Computed values

Formula	Space group	Theory	ΔHf [eV atom⁻¹]	lab value
Ba2Mn2Fe7AlO16	P2	r²SCAN+U	-2.12	-
ScRu3Ge	P21/m	r2SCAN meta-GGA	-0.26	-
ringwoodite (magnesium orthosilicate)	-	r2SCAN meta-GGA	-3.02	formation enthalpy = -513.3 kcal/mol (spinel, 298 K)
CuMn3CrO8	R3m	r²SCAN+U	-1.79	-